DFT results

AlN(10-10) with one NH2 adsorbed at each top-layer Al site and one H at each top-layer N site, surface N atom (bonded to 3 Al, and to Al of the adsorbate; 1.6 Å below the adsorbate-free surface's top heavy atom) beside the adsorbed product of the step N-H* + N-AlMe2* → (N)2AlMe* + CH4 (earlier: AlMe3 monomer binds at N-H and loses Me as CH4), coverage 1.08 per nm² by r2SCAN+rVV10 (remark: the product may have lower forms) -> shortest N-Al bond distance 1.87 angstrom, longest N–Al bond length 1.93 angstrom, d(N–Al_ads) 2.03 angstrom